Simulation summary

According to HSE06, η-Ti3N2 [R-3m] has a DOS within ~0.2 eV of E_F of 0.268 states/eV per atom.
At the vdW-DF2 level, La2YNi2B2N3 [I4/mmm] shows a DOS within ~0.2 eV of E_F of 0.479 states/eV per atom.
At the vdW-DF-cx level, Ag5SF4 [I4/m] shows a DOS within ~0.2 eV of E_F of 0.470 states/eV per atom.
According to PBEsol, CrCo2 [Cmcm] has a DOS within ~0.2 eV of E_F of 1.117 states/eV per atom.
According to HSE06, the (010) surface of NbRhNi [Amm2] (5.4 Å film) has a DOS within ~0.2 eV of E_F of 0.663 states/eV per atom.
According to HSE12s, the (110) surface plane of Ni2CuAl [Pmmm, No. 47] (4.1 Å slab) has a DOS within ~0.2 eV of E_F of 0.325 states/eV per atom.
At the PBEsol level, TaNb2W2Mo [Cmmm, No. 65] shows a DOS within ~0.2 eV of E_F of 0.671 states/eV per atom, an arithmetic mean of the Voigt and Reuss shear moduli of 86.80 GPa, a modulus of elasticity (Hill average) of 233.2 GPa, a Hill-averaged Poisson ratio of 0.343, a polycrystalline longitudinal sound velocity of 5.095 km/s and a transverse wave speed c_T in a polycrystalline solid of 2.488 km/s.
At the r2SCAN level, the (001) surface of Mg2Y6C [C2/m] (11.4 Å film) shows a DOS within ~0.2 eV of E_F of 1.475 states/eV per atom.
At the r2SCAN+rVV10 level, WMo2Ge6 [Fmmm] shows a DOS within ~0.2 eV of E_F of 0.160 states/eV per atom.
At the HSE06 level, the (110) surface plane of AuAg6Zn2 [C2/m, No. 12] (11.4 Å slab) shows a DOS within ~0.2 eV of E_F of 0.194 states/eV per atom.
At the rVV10 level, a sheet of HfTaTi2Se8 [Cm] (1 layer) shows a DOS within ~0.2 eV of E_F of 0.443 states/eV per atom.
At the HSE06 level, the (111) surface plane of Zr6In2N [Fm-3m, No. 225] (20.6 Å slab) shows a DOS within ~0.2 eV of E_F of 0.921 states/eV per atom.
At the PBEsol level, the (110) surface plane of B2 SmRh (4.8 Å slab) shows a DOS within ~0.2 eV of E_F of 5.333 states/eV per atom, a spin polarization P close to the Fermi level of 86.11 % and a largest local magnetic moment (spin contribution) of 5.471 Bohr magnetons.
According to HSE06, MgYAu2Zn2 [P-3m1, No. 164] has a DOS within ~0.2 eV of E_F of 0.380 states/eV per atom.
At the TM level, the (010) surface plane of Ca6PdAu5 [Cmmm, No. 65] (15.1 Å slab) shows a DOS within ~0.2 eV of E_F of 0.624 states/eV per atom.
At the LDA level, a (001) film of Y3AlSe2 (approximately 13 Å thick, indexed in the unit cell of the ordered structure) shows a DOS within ~0.2 eV of E_F of 0.255 states/eV per atom.